Compound  System  Functional  Remark  Transition-state energy (relative to the separated reactants) [eV]  Activation barrier (from the adsorbed state) [eV]  Shift of the transition-state energy by the inhibitor (inhibited less uninhibited surface, each at its best site) [eV]  Reaction energy (from the separated reactants to the adsorbed products) [eV]  Reaction energy (from the separated reactants to the separated products) [eV]
a-HfO2 with an OH site density of 6.7 sites/nm²  reaction O-H* + Hf(NMe2)4 → O-Hf(NMe2)3* + HNMe2 (Hf(NMe2)4 = tetrakis(dimethylamido)hafnium) at a full inhibitor layer of butyl(dimethylamino)dimethylsilane (bound by SiMe2(nBu)(NMe2) + H* → SiC6H15* + C2H7N; 2.5 per nm²), less one molecule per cell,, 1.19 nm² surface unit cell  r²SCAN+rVV10  not checked against measurements; one patch of a glass that a learned potential made  -0.65  0.04  1.40  -1.48  -1.21